First-principles data

## overlayer of HfO2 on (001)-oriented InP terminated by indium atoms, model's 38 P atoms bonded to four In in the InP in a stack
PBEsol on HSE06 geometries results
remark: atoms' shifts narrowly missed their lab check; one small model of the interface
⟨ΔE_B⟩ of P 2p (initial state, zero at the mean line inside the InP): -0.01 eV
minimum initial-state ΔBE(P 2p) vs. mean line in the InP interior: -0.30 eV
maximum phosphorus 2p binding-energy shift neglecting final-state relaxation, relative to the InP-interior mean: 0.16 eV

## fully strained In0.5Ga0.5As on (001) InP, model's 40 P atoms bonded to four In in the InP in a stack
PBEsol on HSE06 geometries results
remark: atoms' shifts narrowly missed their lab check; one small model of the interface; the alloy is an ordered stand-in
⟨ΔE_B⟩ of P 2p (initial state, zero at the mean line inside the InP): 0.00 eV
minimum initial-state ΔBE(P 2p) vs. mean line in the InP interior: 0.00 eV
maximum phosphorus 2p binding-energy shift neglecting final-state relaxation, relative to the InP-interior mean: 0.01 eV